First-principles data

With r2SCAN+rVV10, we obtain for a shorted capacitor of wurtzite Al0.67Sc0.33N (0001) on Pt(111) and under Ti-ended TiN(111) (8 cation planes thick, ordered alloy with zigzag chains of the rarer cation, fcc Pt and rock-salt TiN strained to fit the film, abrupt single-domain model, polarized away from the top interface, planes counted from the interface that the polarization points away from) (remark: not checked against measurements; the top electrode is strained by up to 5.6%) a layer-averaged cation Bader charge (cation layer 7) of 2.23 e and a layer-averaged cation Bader charge (cation layer 8) of 2.18 e.
Calculations on one NO molecule in phosphosilicate glass with one P to eight Si (modelled as Si32P4O74) with rev-vdW-DF2 on r2SCAN+rVV10 geometries (remark: not checked against measurements; the glass is a bond-switching model; the search can miss sites where the gas takes an electron or reacts) yield a solution energy E_sol at the lowest-energy site (gas-phase reference, negative = bound, median over 5 simulation cells) of -0.26 eV.
Calculations on gaseous GeClBr3 (name: tribromochlorogermane) with ωB97X-D3(BJ) yield a zero-point energy of 0.125 eV, a harmonic wavenumber of the lowest-frequency vibration of 85 cm^-1 and a max. harmonic vib. freq. of 460 cm^-1.
Calculations on an O atom (neighbours In at 2.06 Å (which has 5 O), In at 2.13 Å (5 O), In at 2.21 Å (5 O), In at 2.45 Å (5 O); 2.4 Å from the defect) at an O vacancy (charge +2; the missing O was bonded to 2 In and 2 Ga; nearest metals Ga at 2.2 Å, In at 2.3 Å, In at 2.5 Å, Ga at 2.8 Å and Zn at 3.3 Å) in amorphous InGaZnO_x (In/Ga/Zn molar ratio 4/1/1) with HSE06 ΔSCF on r2SCAN geometries (remark: not checked against measurements; a learned potential made the glass; includes a lasting rearrangement of the glass; without the cell's charged background, about 0.2 eV higher per unit of positive charge) yield an O 1s core-level binding energy shift relative to the O average in the defect-free film of 0.45 eV.